Simulation summary

LAK on r2SCAN geometries gives an O atom (bonded to 3 In and 1 Ga; 3.33 Å from the defect) at interstitial H (charge -1; as a hydroxyl; nearest metals Ga at 2.7 Å, Zn at 2.7 Å, In at 2.9 Å, In at 2.9 Å and In at 3.1 Å) in amorphous 2:2:1 indium-gallium-zinc oxide (remark: such values missed their lab check; a learned potential made the glass; metals trap two of the electrons, and in HSE06 such forms are almost never as stable as charge +1) a ¹⁷O quadrupole coupling C_Q (eQV_zz/h) of 3.64 MHz.

r2SCAN predicts that an O atom (bonded to 4 In; 3.25 Å from the defect) at an O vacancy holding two H (charge 0; as two H on metals; the missing O was bonded to 4 In; nearest metals In at 2.0 Å, In at 2.2 Å, In at 2.3 Å, In at 2.6 Å and In at 3.7 Å) in non-crystalline In₂O₃ (remark: such values missed their lab check; a learned potential made the glass; the sign means little, as η is near 1) has a ¹⁷O quadrupole coupling C_Q (eQV_zz/h) of -1.97 MHz and a quadrupole asymmetry parameter η of 0.90.